DFT results

LaCl3 (10-10), reaction La* + Cl* + HBr(g) → LaBr* + HCl(g) at a top La atom (originally bonded to 8 Cl), simulation cell with a 1.96 nm² cross-section parallel to the surface by RPBE//r2SCAN+rVV10 (remark: not checked against measurements) -> energy change on ligand uptake -0.05 eV
freestanding ZrO2 membrane with (001) faces and 6 cation layers, derived from the polar oIII polymorph (Pca2_1), polar along c, 1×2 in-plane supercell, 2 ion pairs adsorbed (OH⁻ on the positive side, H⁺ on the negative side), 1 substitutional zinc on zirconium sites and 1 oxygen vacancy per 53 Å² supercell, dopants in the cation plane nearest the positive polar surface by r2SCAN on r2SCAN+rVV10 geometries (remark: not checked against measurements; the doped film is only metastable) -> incorporation energy of Zn from wurtzite ZnO, with monoclinic ZrO2 as by-product 0.410 eV per Zn
2H-tungsten diselenide, N(Se)–O(Se) center, 2H polytype, at the measured lattice, charge -1, C3v symmetry, local vibrational mode: the 2nd highest of 5, 2-fold degenerate by RPBE -> ν_harm 539 cm-1
zinc blende cadmium telluride [F-43m, No. 216], Co(Cd), using elemental reference phases for the atomic chemical potentials by r2SCAN+rVV10 with HSE06 band edges (remark: not checked against measurements) -> formation energy with the Fermi level at midgap 1.23 eV, thermodynamically stable charge state at E_F = E_VBM + E_g/2 0.00 e
α-cristobalite SiO2(101) with 4.9 single silanols per nm², C atom (in CH4Al; bonded to 3 H and Al) of the adsorbed product of the step O-AlMe(OiPr)* → O-AlHMe* + Me2C=O (earlier: AlMe2(OiPr) monomer binds at O-H and loses Me as CH4), coverage 0.61 per nm² by PBEsol ΔSCF on r2SCAN+rVV10 geometries (remark: not checked against measurements; the product may have lower forms) -> ΔBE(C 1s) vs. C bonded to 3 H and Al in AlMe2(OiPr)(g) -0.66 eV
zinc blende ZnSe [F-43m, No. 216], Cl(Se)–H(i) center, charge state 0, C_2v symmetry by DFT-r2SCAN -> ⟨d(H–Zn)⟩ (defect H, 2 neighbors, 64-site cell, 1 k-point) 1.693 Å, ⟨d(Cl–Zn)⟩ (defect Cl, 2 neighbors, 64-site cell, 1 k-point) 2.367 Å, net μ_spin 0 Bohr magnetons
copper on Al sites in the RuAl(110) / Si-terminated 3C-SiC(111) coincidence interface, most open Al site, solute density 1/1.64 nm⁻², coincidence cell 13:20, twist 16.1°, ε(SiC) = 0.8%, -1.3% by DFT-r2SCAN (remark: not checked against measurements; an idealized interface, with no sites tried inside the SiC; the host has moments that may be an artifact) -> solute segregation energy, referenced to a substitutional site in bulk RuAl (negative values favour segregation) -0.46 eV
Ir(111)-(2×2) with 0.25 ML of O in fcc sites, C atom (bonded to H, 2 C and Ir; one of 7 alike) of intact adsorbed (1,5-cyclooctadiene)(ethylcyclopentadienyl)iridium, surface concentration Γ = 0.98 nm⁻² by RPBE ΔSCF on r2SCAN+rVV10 geometries (remark: not checked against measurements; the hole is probably overscreened in this small cell; a charge-transfer final state, so the main line may lie higher) -> core-level C 1s binding-energy shift (relative to C bonded to H, 2 C and Ir in gaseous Ir(EtCp)(cod), a mean over 7 such atoms, after adding the adsorbate-free surface's work function) 0.59 eV
Rh at the Σ13 (431)[-111] STGB in bcc Mo, segregation site: most compressed Mo, boundary area per solute atom = 1.01 nm² by DFT-r2SCAN (remark: this method missed its lab check) -> solute binding energy relative to a substitutional site in bulk Mo, negative if bound -1.03 eV
ScAl7N8 [Cm, No. 8], Ca(Sc), ordered phase of the alloy by DD-RSH-CAM -> shortest Ca–N separation, defect charge -1 2.17 Å, distance of the Ca atom from the lattice site, charge -1 0.02 Å
amorphous ternary oxide containing indium and zinc in a mole ratio of 2 to 1, In atom (bonded to 6 O; 3.60 Å from the defect) at interstitial H (charge -1; as H on metal; nearest metals In at 1.9 Å, In at 1.9 Å, In at 2.5 Å, In at 3.1 Å and In at 3.4 Å) by LAK on r2SCAN geometries (remark: such values missed their lab check, which had only other elements; a learned potential made the glass; the structure isn't a minimum in HSE06; usually not the lowest form at this charge; includes a lasting rearrangement of the glass; the sign means little, as η is near 1) -> quadrupole coupling constant C_Q of ¹¹⁵In -157 MHz
amorphous In-Ga oxide (In:Ga = 3:1), O atom (bonded to 4 In; 3.11 Å from the defect) at an O vacancy (charge 0; the missing O was bonded to 4 In; nearest metals In at 1.7 Å, In at 2.2 Å, In at 2.4 Å, In at 2.8 Å and In at 3.3 Å) by DFT-r2SCAN (remark: not checked against measurements; a learned potential made the glass; it may ionize in a larger cell; with the core hole its sign may differ) -> initial-state ΔBE(O 1s) vs. the O mean in the defect-free film 0.14 eV, O 1s binding energy shift without final-state effects, relative to the same atom in the absence of the defect 0.14 eV
gas-phase ion-pair formation e⁻ + Co(EtCp)F → CoF⁻ + EtCp⁺ + e⁻ by ωB97M-V//ωB97X-D3(BJ) (remark: not checked against measurements; a ground state's spin is unsure) -> thermochemical threshold at 0 K 10.00 eV
amorphous SnO2 containing an H_i defect, S2 (156-atom structural model) by DD-PBE0 (remark: a learned potential made the glass; not checked against measurements) -> position of the (+1/-1) defect level below the bottom of the conduction band (energetically most favourable site for each charge, hydride centres only at -1) -0.98 eV, energy of the conduction band minimum relative to the (+1/-1) transition level, between each charge state's most favourable site -0.28 eV
hafnium diboride (HfB2) [P6/mmm, No. 191], vacancy-assisted niobium migration, Hf sublattice, paired with V_Hf, rich limits at the elemental references or the onset of spontaneous vacancy formation, other compounds not considered by PBEsol on r2SCAN geometries (remark: the same calculation in r2SCAN missed its lab check; may not be converged with the cell's size; diffusion in real samples may be far faster) -> activation energy of diffusion with equilibrium vacancies, Hf-rich 12.02 eV, activation energy of diffusion with equilibrium vacancies, B-rich 8.78 eV
LiF(100), reaction Li(OiPr)* → Li vacancy + Li(OiPr)(g) at a top Li atom (originally bonded to 5 F), 1.18 nm² cell by r2SCAN+rVV10 (remark: not checked against measurements) -> desorption energy of the etching product 3.88 eV